Ru(0001), with a quarter layer of O in hcp hollows (2×2), surface Ru atom (bonded to H and 9 Ru, and to Al of the adsorbate; 1.2 Å below the adsorbate-free surface's top heavy atom) beside reacted AlHMe2 (split into CH4Al (on O and Ru) and CH3 (on Ru)), coverage 0.99 per nm²
functional: RPBE ΔSCF on r2SCAN+rVV10 geometries
remark: its lab check passed, but had no case like this; other products may be lower
Ru 3d5/2 XPS peak position on a Fermi-referenced binding-energy scale calibrated with one measured line: 279.74 eV
Ru 3d5/2 chemical shift referenced to the substrate's own Ru 3d5/2 line: -0.26 eV